GaN (gallium nitride), B_{i} center, q = +1, defect density 1×10²⁰ cm⁻³, without phonon-carrier scattering, orientational average by HSE06 (partly with r2SCAN force constants) + T-matrix and Boltzmann transport (remark: the same calculation in r2SCAN missed its lab check on dopants that give free carriers; the defect's scattering is probably a little low) -> reduction of the lattice thermal conductivity at 300 K 47 %, added thermal resistivity at 300 K 3.8 m K/kW
AlAs (aluminum arsenide), Ni_{Al} center, charge state 0, 3 unpaired spins, defect concentration 1e20 cm⁻³ by PBEsol (partly with r2SCAN force constants) + T-matrix and Boltzmann transport (remark: the same calculation in r2SCAN missed its lab check; leaves out scattering by the defect's spin or reorientation) -> reduction of the lattice thermal conductivity at 300 K 34 %, added thermal resistivity at 300 K 7.3 m K/kW